compound; space group; case; functional; remark; result
amorphous In-Ga-Zn oxide (In:Ga:Zn = 5:1:6); -; O atom (bonded to 3 In and 1 Zn at 2.06 to 2.20 Å), defect-free, quenched sample 2; r2SCAN with semicore states; "such values missed their lab check; a learned potential made the glass"; quadrupole coupling C_Q of ¹⁷O -1.94 MHz
the reaction AlHF* → AlH* + F* on W(110); -; -; optB88-vdW//rev-vdW-DF2; the same calculation in rev-vdW-DF2 missed its lab check; activation barrier from the adsorbed reactant 1.17 eV
amorphous InGaZnO4 (a-InGaZnO4); -; "O atom (bonded to 3 In and 1 Zn; 3.13 Å from the defect) at an O vacancy (charge 0; the missing O was bonded to 2 In and 1 Zn; nearest metals In at 1.7 Å, In at 2.0 Å, Zn at 2.6 Å, Ga at 3.4 Å and Ga at 3.7 Å)"; LAK on r2SCAN geometries; "such values missed their lab check; a learned potential made the glass"; quadrupole coupling C_Q of ¹⁷O -1.54 MHz
first transition state in the aqueous cleavage of the Ta-N bond of TaO(OH)2-NHTaO(OH)2 (a cluster model of the oxidised surface of a nitride of Ta) by H3PO4; -; "3 further explicit waters, etchant at 1 mol/L, a path on which the metal first binds the new group; at this point: Ta-O forms"; B3LYP-D4/C-PCM; -; "Ta-N distance (bond to the leaving group) 2.234 Å; magnitude of the imaginary frequency 85 cm-1; Ta-O distance (forming bond) 3.239 Å; angle between the forming bond and the bond to the leaving group 89 degrees"
a-In–Ga–Zn–O with cation ratio In:Ga:Zn = 2:1:1; -; "In atom (neighbours O at 2.07, 2.08, 2.11, 2.16 and 2.24 Å; nearest metal Zn at 3.12 Å; 3.38 Å from the defect) at interstitial H (charge 0; as H on metal; nearest metals In at 1.9 Å, Ga at 2.5 Å, In at 3.0 Å, Zn at 3.2 Å and In at 3.3 Å)"; HSE06 on r2SCAN geometries; "a learned potential made the glass; the structure isn't a minimum in HSE06; this form is never the stable one in HSE06"; "net s spin on the atom (in its PAW sphere) -0.002 electrons; net p spin on the atom (in its PAW sphere) -0.002 electrons; net d spin on the atom (in its PAW sphere) 0.000 electrons"
nickel monoaluminide (NiAl); Pm-3m; isolated 3.04 nm thick (110) slab, 15 atomic planes, ordered array of 8.6 O adatoms per nm² on the upper surface, at 300 K, current flow in the [1-10] direction; PBEsol on rescaled r2SCAN geometries; not checked against measurements; "ballistic conductance per width 24.5 G₀/nm; ballistic conductance per cross-sectional area 0.626 ×10¹⁵ S/m²; ratio to the bulk's ballistic conductance per area 0.607; ratio to the bulk's conductivity (at the same constant relaxation time) 0.457; ratio to the clean film's ballistic conductance (along the same crystal direction) 0.690"
amorphous In-Ga-Zn oxide (In:Ga:Zn = 1:3:6); -; "Zn atom (bonded to 4 O; 3.69 Å from the defect) at an O vacancy holding one H (charge -1; as H on metal; the missing O was bonded to 1 In, 2 Ga and 1 Zn; nearest metals Ga at 1.7 Å, Ga at 1.7 Å, Zn at 1.9 Å, In at 2.6 Å and Ga at 3.2 Å)"; r2SCAN; "not checked against measurements; a learned potential made the glass; metals trap two of the electrons, and in HSE06 such forms are almost never as stable as charge +1; without the cell's charged background, about 0.2 eV higher per unit of positive charge; with the core hole its sign may differ"; "initial-state Zn 1s binding-energy shift (relative to its element's mean in the defect-free film) -0.01 eV; initial-state Zn 1s binding-energy shift (relative to the same atom without the defect) 0.01 eV"
HCO on Mo(111); -; -; rev-vdW-DF2; -; "net Bader charge on the adsorbate -0.99 e; work function change on adsorption (one adsorbate per 1.2 nm²) 0.15 eV; highest harmonic wavenumber of the adsorbate 2050 cm-1"
gaseous GeH(NMe2)2; -; name: bis(dimethylamido)hydridogermanium; ωB97M-V//ωB97X-D3(BJ); -; "change in the cation's energy on relaxing from the neutral's geometry -1.01 eV; change in the anion's energy on relaxing from the neutral's geometry -0.85 eV"
neutral Sc atom interacting with a neutral Au atom in vacuum; -; lowest-energy state found, zero impact parameter, as a function of c.m. collision energy; scalar-relativistic CCSD(T); not checked against measurements; "distance of closest approach (at 1 eV) 1.886 Å; distance of closest approach (at 3 eV) 1.791 Å; distance of closest approach (at 10 eV) 1.606 Å; distance of closest approach (at 30 eV) 1.369 Å; distance of closest approach (at 100 eV) 1.098 Å"
[MoCl2(OH)3(H2O)]⁻(aq); -; octahedrally coordinated, triplet spin state; B3LYP-D4/C-PCM with 12 explicit outer waters; -; "mean bond length from Mo to Cl 2.467 Å; mean bond length from Mo to hydroxide 1.952 Å; mean bond length from Mo to water 2.315 Å; number of hydrogen bonds donated to the outer waters 4; number of hydrogen bonds accepted from the outer waters 6"
aqueous equilibrium [Ru(H2O)6]³⁺ + C10H12N2O8⁴⁻ ⇌ [Ru(C10H12N2O8)(H2O)]⁻ + 5 H2O; -; ligand, in any protonation state: ethylenediaminetetraacetate; PBE0-D3(BJ)/SMD//B3LYP-D4 with no outer waters; "the same calculation in ωB97M-V/SMD missed its lab check; the method's mean absolute error on like measurements is 8.8 log units"; log10 of the binding constant at 25 °C 77.8
gaseous MoH(CO)2⁻; -; triplet, anion of: dicarbonylhydridomolybdenum; ωB97M-V//ωB97X-D3(BJ); a ground state's spin is unsure; electronic energy of the singlet relative to the triplet 0.09 eV
amorphous In-Ga-Zn oxide (In:Ga:Zn = 3:1:2); -; "Ga atom (bonded to 5 O; 3.29 Å from the defect) at an O vacancy holding one H (charge -1; as H on metal; the missing O was bonded to 3 In and 1 Zn; nearest metals In at 1.7 Å, In at 2.1 Å, In at 2.5 Å, In at 2.7 Å and Zn at 3.7 Å)"; r2SCAN; "not checked against measurements; a learned potential made the glass; it may ionize in a larger cell; metals trap two of the electrons, and in HSE06 such forms are almost never as stable as charge +1; without the cell's charged background, about 0.2 eV higher per unit of positive charge; with the core hole its sign may differ"; "initial-state Ga 1s binding-energy shift (relative to its element's mean in the defect-free film) -0.31 eV; initial-state Ga 1s binding-energy shift (relative to the same atom without the defect) 0.02 eV"
wurtzite ZnO; P63mc; Na on Zn's site next to a vacancy of O, charge +1, atom: O with 3 Zn at 1.91 to 1.92 Å and 1 Na at 2.16 Å, 2.2 Å from the defect; r2SCAN; -; "Bader charge of O (ground state) -1.29 e; change in the Bader charge of O (from the perfect crystal) -0.02 e"
zirconium disilicide (ZrSi2); Cmcm; point defect B_i; LAK + defect scattering theory; not checked against measurements; residual resistivity in the dilute limit (averaged over directions) 37.2 μΩ cm per at.%